Calculated properties

Crystal & Space group & Functional & Result \\
\hline
triclinic C15H11CrNO3 & P-1, #2 & r²SCAN+rVV10 & mean N Bader volume 15.8 Å^3; mean H Bader volume 5.8 Å^3; mean Cr Bader volume 9.0 Å^3; mean C Bader volume 10.4 Å^3; mean O Bader volume 19.0 Å^3 \\
BaSrTe4 & P4/nbm & r²SCAN+rVV10 & me* (∥ ab) 0.33 m_e; electron effective mass along [001] 2.1 m_e \\
orthorhombic Ce3Ir2Cu2Si4 & Immm, #71 & r²SCAN & DOS(EF) 0.74 per eV per atom \\
monoclinic ZrTa8Nb2 & C2/m, #12 & r²SCAN & CIELAB lightness L* 72; a* value 10; b* (CIELAB color) -1; CIE 1976 a,b chroma 10 \\